Calculations on the product complex of the gas-phase protolysis Rh(MeCp)(chd) + CH3CH2OH → Rh(CH3CH2O)(chd) + MeCpH (singlet; MeCpH: 1-methylcyclopentadiene, chd: 1,3-cyclohexadiene) with ωB97X-D3(BJ) yield a d(Rh–C) for the bond broken by the reaction of 2.23 Å, a Mayer bond order for the rhodium–carbon bond that undergoes cleavage in the reaction of 0.99, a d(H–O) for the bond broken by the reaction of 4.47 Å, a Mayer bond order for the hydrogen–oxygen bond that undergoes cleavage in the reaction of 0.00, a Rh–O distance (bond formed in the reaction) of 1.96 Å and a Mayer bond order of the Rh–O bond formed in the reaction of 0.62.